CrMnPGe in P3m1 by PET-OMat-S (machine-learned potential) (remark: not the ground state) → G_VRH 81.04 GPa, Hill Young's modulus E_H 196.4 GPa, elastic modulus C11 172.8 GPa, elastic modulus C12 71.09 GPa, elastic modulus C13 84.96 GPa, elastic modulus C33 199.3 GPa